4H-silicon carbide [No. 186], Si-site Ni (Ni_Si), 4H polytype, charge +1, spin 1/2, on the hexagonal site of Si, about Cs symmetry, nucleus: C with 3 Si at 1.89 to 1.91 Å and 1 Ni at 1.92 Å, 1.92 Å from the atom with the most spin, mean of 2 alike | r2SCAN on HSE06 geometries (remark: in a test radical the isotropic part was over 25% off the all-electron value) | isotropic ¹³C hyperfine coupling constant 8.93 MHz | axial component b of the carbon-13 hyperfine tensor (A∥ = a + 2b) 6.78 MHz
the reactant complex of the gas-phase reaction MoH2Cp2 + SiCl(OSiH3)3 → MoH2CpCl + Si(OSiH3)3(cyclo[CHCHCHCHCH]), singlet; second reactant: a molecular model of a chloride; surface modeled: silica | ωB97X-D3(BJ) | Si–C separation for the bond created by the reaction 4.29 angstrom | Mayer bond order for the silicon–carbon bond established in the course of the reaction 0.00
reaction AlHCl(g) + e⁻ → AlH(g) + Cl⁻(g) | r2SCAN-D4//ωB97X-D3(BJ) (remark: not checked against measurements) | 0 K thermochemical limit for the reaction 0.42 eV
isolated system of one neutral hydrogen atom and one neutral lutetium atom, spin-polarized (unrestricted), lowest state found | scalar-relativistic r2SCAN | number of spin-up minus spin-down electrons with the atoms 0.7 Å apart 0.00 | number of spin-up minus spin-down electrons with the atoms 0.8 Å apart 0.00 | number of spin-up minus spin-down electrons with the atoms 0.9 Å apart 0.00 | number of spin-up minus spin-down electrons with the atoms 1 Å apart 0.00 | number of spin-up minus spin-down electrons with the atoms 1.1 Å apart 0.00 | number of spin-up minus spin-down electrons with the atoms 1.2 Å apart 0.00
the reaction C2H4* → CH2CH* + H* on Si-terminated tetragonal MoSi2(112) | harmonic transition-state theory on r2SCAN+rVV10//rev-vdW-DF2 (remark: the same calculation in rev-vdW-DF2 missed its lab check on barriers; the surface itself rearranges) | log10 of the forward rate coefficient in s⁻¹ at 200 °C 0.8 | log10 of the forward rate coefficient in s⁻¹ at 300 °C 2.9 | log10 of the forward rate coefficient in s⁻¹ at 400 °C 4.4 | log10 of the reverse rate constant in s⁻¹ at 300 °C, per site at unit coverages 2.6 | log10 of the reactive sticking coefficient at 300 °C -1.4
fluorinated rutile TiO2(110) with terminal and bridging F coverages of 5.2 and 5.2 nm⁻², surface Ti atom (bonded to F and 5 O; 1.8 Å below the surface's top heavy atom; one of 6 alike) | r2SCAN+rVV10 (remark: one of several forms of this termination; the surface is metastable, as it has a lower form) | internuclear distance of the titanium-fluorine bond 1.76 angstrom | shortest Ti–O bond 1.93 angstrom | largest bonded Ti–O distance 2.08 angstrom
atomic F adsorbed on bare α-Al2O3(1-102), coverage 0.82 per nm² | rev-vdW-DF2//r2SCAN+rVV10 (remark: not checked against measurements; the gap nearly closes, so it's sensitive to the cell and method) | binding energy to the surface (negative if bound) -3.24 eV | adsorption energy per half F2 molecule consumed, free F2 as reference -2.07 eV
Si–N bond cleavage by HF together with H3O⁺ in the silicon nitride cluster model Si(NH2)3-N(SiH3)2 in aqueous solution, 3 additional explicit water molecules, 1 M preassociated etchant, associative pathway | ωB97M-V/C-PCM//B3LYP-D4 (remark: this method missed its lab check) | Gibbs energy change ΔG for forming the prereaction complex from the separated reactants at 25 °C -25.5 kJ mol⁻¹ | relative Gibbs energy of TS1 (Si-O formation, 25 °C, separated reactants taken as zero) -24.9 kJ mol⁻¹ | free energy of intermediate 1 (adduct) at 25 °C with respect to the separated reactants -39.9 kJ mol⁻¹ | relative Gibbs energy of the adduct INT2 (25 °C, separated reactants as zero) -92.4 kJ mol⁻¹ | free energy of adduct intermediate IM3 with respect to the isolated reactants at 25 °C -86.0 kJ mol⁻¹ | Gibbs free energy of TS4 (Si–F bond formation) relative to the separated reactants at 25 °C -60.0 kJ mol⁻¹
reaction Al(CH3)* → Al* + CH3* on Al-terminated γ-TiAl(110) | r2SCAN+rVV10//rev-vdW-DF2 (remark: the same calculation in rev-vdW-DF2 missed its lab check; the energy of spin polarization is rev-vdW-DF2's; the slab's lower magnetic state isn't used) | activation barrier relative to the adsorbed reactant 1.40 eV
amorphous Si3N4 surface with 4.3 NH2 nm⁻² and 4.3 NH nm⁻², reaction SiH2I2 → SiH2I* + I*, in-plane cell area 1.16 nm², pressure of the gas 10 Pa | transition-state theory on rev-vdW-DF2//r2SCAN+rVV10 (remark: this method missed its lab check on sticking probabilities; its edge-sharing tetrahedra may be unusually reactive; one patch of a glass that a learned potential made; the adsorbed molecule has a nearly broken bond; the slab has a lower form; with estimated vibrations) | base-10 logarithm of the unimolecular rate constant from the adsorbed state in s⁻¹ at 250 °C 3.1
amorphous InGaZnO4 of low density (5.24 g/cm³), Ga atom (bonded to 4 O; 3.74 Å from the defect) at interstitial H (charge +1; as a hydroxyl; nearest metals In at 2.6 Å, In at 2.6 Å, In at 2.9 Å, Ga at 3.1 Å and In at 3.1 Å) | LAK on r2SCAN geometries (remark: such values missed their lab check; a learned potential made the glass) | ⁷¹Ga quadrupolar coupling constant C_Q -18.6 MHz
bare Cu(111), inhibitor layer of trimethylamine (bound by NMe3 → C3H8N* + ½ H2), 1.48 nm² cell | rev-vdW-DF2//r2SCAN+rVV10 (remark: r2SCAN+rVV10 missed its lab check on layers' densities and losses; the full layer is unfavourable at 200 °C and 100 Pa; this layer may not form) | coverage-dependent reaction energy per added molecule (2 to 2.7 molecules per nm²) 0.52 eV | coverage-dependent reaction energy per added molecule (2.7 to 3.4 molecules per nm²) 1.04 eV
TiN (100) surface, bare before adsorption, with 1.4 × 10¹⁴ Br atoms/cm² adsorbed, reaction HBr(g) → Br(surface) + 1/2 H2(g), A = 0.71 nm² per surface cell | r2SCAN+rVV10 (remark: not checked against measurements) | mean ΔE_rxn from zero up to this coverage -2.02 eV
gas-phase dissociative electron attachment e⁻ + HfI(NMe2) → HfI⁻ + NMe2 | B2GP-PLYP-D3(BJ)//ωB97X-D3(BJ) (remark: not checked against measurements) | 0 K thermochemical limit for the reaction 3.50 eV
amorphous In-Ga-Zn oxide (In:Ga:Zn = 1:1:4), O atom (neighbours Ga at 1.87 Å (which has 4 O), Zn at 1.95 Å (4 O), Zn at 2.03 Å (5 O), Zn at 2.20 Å (5 O); 3.74 Å from the defect) at an O vacancy (charge +2; the missing O was bonded to 1 In, 1 Ga and 1 Zn; nearest metals Ga at 1.9 Å, In at 2.1 Å, Zn at 2.3 Å, Zn at 3.2 Å and Zn at 3.3 Å), 1 eV broadening, energy scale calibrated to ZnO's measured peak | r2SCAN with a full core hole (remark: not checked against measurements; a learned potential made the glass; includes a lasting rearrangement of the glass) | absolute height of the 1st of 2 peaks in the oxygen K-edge absorption spectrum 1.49 Mb | cross section at the 2nd of 2 maxima in the O K-edge NEXAFS 0.54 Mb
splitting of surface-bound Mo(NH2)Br3 into surface-bound Mo(NH)Br3 and one hydrogen adatom on the (001) face of beta-Mo2N terminated by molybdenum and nitrogen | harmonic transition-state theory on r2SCAN+rVV10//rev-vdW-DF2 (remark: the same calculation in rev-vdW-DF2 missed its lab check on barriers; may include the slab's own magnetism) | log10 of the forward rate coefficient in s⁻¹ at 200 °C -2.2 | log10 of the forward rate coefficient in s⁻¹ at 300 °C 0.5 | log10 of the forward rate coefficient in s⁻¹ at 400 °C 2.5
gaseous NbO2, name: niobium dioxide | binary-encounter-Bethe (BEB) theory on Hartree-Fock orbitals with an ωB97M-V threshold (remark: not checked against measurements; Hartree-Fock's electronic state may differ from DFT's) | k_ion (Maxwellian electrons, kBT = 2 eV) 3.4e-16 m³/s | k_ion (Maxwellian electrons, kBT = 3 eV) 2.1e-15 m³/s | k_ion (Maxwellian electrons, kBT = 5 eV) 1.1e-14 m³/s | k_ion (Maxwellian electrons, kBT = 10 eV) 5.3e-14 m³/s
Mo(110) with half a monolayer of O adsorbed at three-fold hollows in a (2×1) pattern, C atom (bonded to 3 H and N; one of 4 alike) of intact adsorbed SiMe2(NMe2)2, adsorbate coverage of 0.89 per nm² | RPBE ΔSCF on r2SCAN+rVV10 geometries (remark: not checked against measurements) | EB(C 1s) + Φ(adsorbate-free surface) − EB(C 1s, C bonded to 3 H and N in SiMe2(NMe2)2 gas) -0.71 eV
WC [P-6m2], free-standing 1.54 nm diameter [2-1-10] nanowire, 52 atoms per repeat, as W26C26 | r²SCAN (remark: this method missed its lab check on elements' work functions; magnetic here, unlike the bulk, perhaps spuriously) | work function Φ 4.74 eV
gas-phase silylation reaction Rh(CH2CHCH2)3 + SiHCl3 → Rh(CH2CHCH2)2(SiCl3) + CH3CHCH2 | ωB97X-D3(BJ) | distance between the Rh and C atoms of the reacting bond in the first reactant 2.13 angstrom | Rh–C Mayer bond order in the first reactant (reacting bond) 1.77 | Hirshfeld stockholder charge of the first reactant's rhodium atom 0.39 e | H–Si interatomic distance for the bond undergoing reaction in the second reactant 1.47 angstrom | second-reactant Mayer bond order for the H–Si bond that undergoes reaction 0.94
LaF3(0001), reaction La* + 3 F* + 2 Si(CH3)3(OCH3)(g) → La vacancy + LaF(OCH3)2(g) + 2 SiF(CH3)3(g) at a top La atom (originally bonded to 9 F), 1.33 nm² cell | r2SCAN+rVV10 (remark: this method missed its lab check on which materials etch) | ΔE_rxn per atom removed (overall reaction) 6.51 eV
clean W(110), full inhibitor layer of isopropanol (bound by iPrOH → C3H7O* + ½ H2), inhibitor coverage 4.0 nm⁻² (molecules), 1.48 nm² cell | r2SCAN+rVV10 (remark: this method missed its lab check on layers' densities and losses) | total reaction energy of the layer divided by its number of molecules -1.71 eV | reaction energy for re-adsorption of the most weakly bound molecule -1.18 eV
copper dialuminide [No. 140], Al-site Fe (Fe_Al) | RPBE | local magnetic moment of the Fe defect atom, positive when parallel to the cell's total moment 2.63 μB
amorphous Al2O3/amorphous SiO2 heterostructure, Si atom (bonded to 4 O at 1.55 to 1.76 Å; 2.3 Å from the defect's centre; 0.2 Å into the amorphous Al2O3 from the interface) at an O vacancy with added H (charge +3; 1.9 Å into the amorphous Al2O3 from the interface) in a stack | HSE (remark: one small model of the interface; includes a wider rearrangement of the stack; atoms move off their sites; the passivant doesn't stay bonded at the defect) | ground-state intrinsic atomic orbital (IAO) charge on the silicon atom 1.79 e